* Sc6HfIn5 (Immm): DFT-r2SCAN net magnetic moment μ 0.2 μB per atom
* orthorhombic ordered Rb0.5Li0.5YSe2 (Cmcm, no. 63): r2SCAN+rVV10 NN Li–Se separation 2.46 Å, NN Y–Se separation 2.84 Å, NN Rb–Se separation 3.32 Å
* orthorhombic CaLa4As5 (Immm, no. 71): r2SCAN+rVV10 bulk modulus K 65 GPa
* triclinic Cu5Au2Ga2 (P-1, no. 2): DFT-r2SCAN electron occupation of the 4p subshell per gallium atom 2.7, centre of gravity of the occupied Ga 4p states with respect to the Fermi energy -4.11 eV
* cubic NaCeOsH6 (F-43m, no. 216): DFT-r2SCAN Bader partial charge averaged over Na sites 0.84 e, Bader partial charge averaged over Ce sites 1.86 e, Bader partial charge averaged over Os sites 0.04 e, Bader partial charge averaged over H sites -0.46 e
* tetragonal MnFeRu2 (P4/mmm, no. 123): DFT-r2SCAN volume 13 Å3/atom
* Zr5CuAl2 (Pbam): DFT-r2SCAN absolute value of eQV_zz/h at the aluminum nucleus 3.69 MHz, highest Al NQR frequency 1.11 MHz
* blödite-type Na2Co(SO4)2·4H2O: r2SCAN+U absolute value of eQV_zz/h at the cobalt nucleus 104 MHz, highest Co NQR frequency 20.5 MHz, S-site Vzz -1.02 ×10²¹ V/m², electric field gradient asymmetry η at the sulfur nucleus 0.37, absolute value of eQV_zz/h at the sulfur nucleus 1.71 MHz, highest S NQR frequency 0.874 MHz
* cubic AlTi4Te8 (F-43m, no. 216): r2SCAN+rVV10 energy above the ground-state hull 7 meV atom⁻¹, E_coh 4.13 eV atom⁻¹, D_calc 5.76 g cm⁻³, ΔHf (incl. SOC) -0.784 eV atom⁻¹
* rhombohedral BaPdO3 (R-3m, no. 166): DFT-r2SCAN formation energy from the elements -1.6 eV atom⁻¹
* CsOH·3H2O (P21/c): r2SCAN+rVV10 electron effective mass 0.47 m_e
* monoclinic Cs2NiAtO6 (C2/m, no. 12): r2SCAN+U volume 19 Å3/atom